Simulation summary

gas-phase reaction Ti(NMe2)3(OAc) → Ti(NMe2)3 + OAc
functional: PBE0-D3(BJ)
shortest Ti-O distance to the leaving ligand in the reactant: 2.117 Å
longest Ti-O(leaving ligand) distance in the reactant geometry: 2.198 Å
Σ(Wiberg-Mayer bond orders) to the leaving ligand: 0.64
atoms-in-molecules (AIM) charge on the leaving ligand in the reactant: -0.76 e
vertical bond dissociation energy, electronic energy only: 527 kJ/mol